Calculated properties

1. gas-phase dissociative ionization e⁻ + EtPO3H2 → CH3CHP(O)(OH)2⁺ (rearranged) + H + 2 e⁻, parent molecule: ethylphosphonic acid: CCSD(T)//ωB97X-D3(BJ) (remark: not checked against measurements) thermodynamic threshold (T = 0 K) 10.57 eV
2. gas-phase dissociative electron attachment e⁻ + MoOCl(OEt) → MoO(OEt)⁻ + Cl: PBE0-D3(BJ)//ωB97X-D3(BJ) (remark: not checked against measurements) thermodynamic threshold (T = 0 K) 3.52 eV